Computed values

Cu substituting for Pd (site 2 of 3) in La2Pd4AgSi3 in P-4m2 (1 in 16) was studied in AM05 (remark: doubtful: it includes the strain energy of another functional's geometry), where its substitution energy equals 1.0 eV.

Within DFT (LDA), Pb_In (site 2 of 2) in scandium indium nitride ScIn2N3 in Cc, no. 9 (1 of 12 replaced) (remark: doubtful: it includes the strain energy of another functional's geometry) is found to have a substitution energy of 2.0 eV.

Within DFT (LDA), In_Au in strontium magnesium gold germanide SrMgAu2Ge2 in C2/m, no. 12 (1 of 8 replaced) (remark: doubtful: it includes the strain energy of another functional's geometry) is found to have a substitution energy of 1.0 eV.

Sb_Ge in ordered WGe0.5Si1.5 in P21/m, no. 11 (1 of 4 replaced) was studied in PET-OMat-S (machine-learned potential), where its substitution energy equals 1.6 eV.

Ru_Os (site 2 of 2) in osmium silicide OsSi2 in Cmce, no. 64 (1 of 8 replaced) was studied in DFT-PBEsol, where its substitution energy equals -0.3 eV.

Al_Ga in Sr-Au-Ga compound Sr2Au3Ga in Pmm2, no. 25 (1 of 4 replaced) was studied in r2SCAN+SOC (remark: doubtful: it includes the strain energy of another functional's geometry), where its substitution energy equals 0.1 eV.

Within DFT-PBEsol, Se_S (site 2 of 2) in HKS in Pmc21, no. 26 (1 of 8 replaced) is found to have a substitution energy of 0.4 eV.

Pt substituting for Mg in MgMoN2 in P63/mmc (1 in 8) was studied in r2SCAN+D3(BJ)-ATM, where its substitution energy equals 6.7 eV.

Within DFT-PBEsol, Au_Ge in yttrium germanide Y5Ge3 in P63/mcm, no. 193 (1 of 12 replaced) is found to have a substitution energy of 1.0 eV.

Within DFT-PBEsol, Cu_Pt (12-fold site) in Ti-Pt compound Ti5Pt3 in P-4m2, no. 115 (1 of 12 replaced) is found to have a substitution energy of 2.0 eV.

Within MS-B86bl, Pt_Pd (site 1 of 4) in Ca-Pd-Bi compound Ca2Pd9Bi in P4/mmm, no. 123 (1 of 18 replaced) (remark: doubtful: it includes the strain energy of another functional's geometry) is found to have a substitution energy of 0.3 eV.

Within DFT-PBEsol, Ga_Zn in spinel O4Sc2Zn (1 of 4 replaced) is found to have a substitution energy of 0.8 eV.

Within DFT-r2SCAN, O_N (next to 4 Ti and 2 Zr) in zirconium titanium molybdenum nitride ZrTi2MoN2 in P2/m, no. 10 (1 of 8 replaced) is found to have a substitution energy of -1.6 eV.

Within PET-MAD-S 1.6 (machine-learned potential), Te_S (next to 3 Hf and 3 Sc) in C2HfS2Sc3 in P3m1, no. 156 (1 of 8 replaced) is found to have a substitution energy of 2.7 eV.

Se_B in tau-boride Al3B6Co20 (1 of 6 replaced) was studied in DFT-HSE06 (remark: doubtful: it includes the strain energy of another functional's geometry), where its substitution energy equals 1.1 eV.

Within DFT-HSE06, Y substituting for La in La2Pt6PdB in R-3m (1 in 8) (remark: doubtful: it includes the strain energy of another functional's geometry) is found to have a substitution energy of 0.1 eV.